First-principles data

| Crystal | Case | Method | Remark | Result |
|---|---|---|---|---|
| cleavage of the TaCl3(NSi2H6)–Cl bond in gas-phase TaCl4(NSi2H6) | - | PBE0-D3(BJ)//ωB97X-D3(BJ) | not checked against measurements | bond dissociation energy at 0 K 3.86 eV |
| OH-terminated amorphous HfO2 (6.7 OH nm⁻²) | surface Hf atom (bonded to 6 O, and to O of the adsorbate; 3.3 Å below the adsorbate-free surface's top heavy atom; one of 2 alike) beside intact adsorbed hexafluoroacetylacetone (enol), coverage 0.84 per nm² | PBEsol ΔSCF on r2SCAN+rVV10 geometries | its lab check passed, but had no case like this; one small patch, and a learned potential made the glass; its calibration, in a metal, may not carry over; at best metastable, as a reacted form is lower; a bond of the surface opens; less sure for a transition metal in a compound | core-level Hf 4f7/2 binding energy (from the vacuum level of the adsorbate-free surface, calibrated to one measured line) 20.63 eV |